Calculated properties

LaAuCdCu in F-43m (at 2 GPa) was studied in DFT-PBEsol, where its electronic density of states near the Fermi level (within about 0.2 eV) equals 0.865 states/eV per atom and its average vF equals 4.609 10⁵ m/s. Within DFT-r2SCAN, AuAg3In in R3m (remark: doubtful) is found to have an electronic density of states near the Fermi level (within about 0.2 eV) of 0.318 states/eV per atom. Within DFT-PBEsol, MnFeCo3Ni3 in R-3m is found to have an electronic density of states near the Fermi level (within about 0.2 eV) of 1.204 states/eV per atom, a DOS spin polarization near EF of -11.43 % and a largest atomic spin magnetic moment of 2.712 μ_B. Within DFT-PBEsol, PtCu3 in R-3m is found to have an electronic density of states near the Fermi level (within about 0.2 eV) of 0.334 states/eV per atom, an average vF of 8.668 10⁵ m/s, a direction-averaged Drude plasma frequency of 7.341 eV, a Drude ħω_p (ab-plane component) of 7.774 eV, an intraband plasma frequency ωp (E ∥ c) of 6.388 eV and a bulk resistivity × MFP, directional mean of 8.162 10⁻¹⁶ Ω m². PtSn2 in P-3m1 was studied in r2SCAN+rVV10, where its electronic density of states near the Fermi level (within about 0.2 eV) equals 0.450 states/eV per atom and its average vF equals 10.24 10⁵ m/s. HfTiVN3 in P3m1 (on the lattice of HfTiNbN3) was studied in DFT-PBE, where its electronic density of states near the Fermi level (within about 0.2 eV) equals 0.551 states/eV per atom. CdNdPd in P-62m was studied in DFT-PBEsol (remark: doubtful), where its electronic density of states near the Fermi level (within about 0.2 eV) equals 1.959 states/eV per atom and its DOS spin polarization near EF equals 68.25 %. Within DFT-r2SCAN, NbW7 in P2/m is found to have an electronic density of states near the Fermi level (within about 0.2 eV) of 0.379 states/eV per atom.